First-principles data

Ru(0001) with an adatom, added Ru atom (originally bonded to 3 Ru) carrying 2 CO, 1.57 nm² cell by r2SCAN+rVV10 (remark: a state may be metastable; its electronic state is in doubt) -> Bader charge of the Ru atom 0.37 e, total Bader charge of the ligands -0.44 e, outward displacement of the Ru atom 0.23 Å, length of the Ru atom's shortest bond to the surface 2.42 Å, number of the Ru atom's remaining bonds to the surface 3